Q: What does PET-OMat-S (machine-learned potential) give for silver zirconium sulfide (AgZrS2) (R3m)?
A: The formation energy is -0.97 eV per atom.